We ran r²SCAN+rVV10 on AlBr<sub>6</sub>Ga<sub>3</sub> [Cmc2<sub>1</sub>, #36] and found that its electron density-of-states effective mass is 0.97 m₀, its effective conduction band density of states (300 K) is 2.4e+19 cm⁻³, its energy of the next conduction band above the lowest one is 0.09 eV, its m<sub>h</sub> is 3.5 m₀, its valence band DOS mass is 6.9 m₀ and its N<sub>V</sub> (300 K) is 4.6e+20 cm⁻³.
We ran DFT (r2SCAN) on F<sub>5</sub>NaS [Pnma, #62] and found that its electron density-of-states effective mass is 9.5 m₀, its effective conduction band density of states (300 K) is 7.3e+20 cm⁻³, its energy of the next conduction band above the lowest one is 0.00 eV, its m<sub>h</sub> is 11 m₀, its valence band DOS mass is 16 m₀ and its N<sub>V</sub> (300 K) is 1.6e+21 cm⁻³.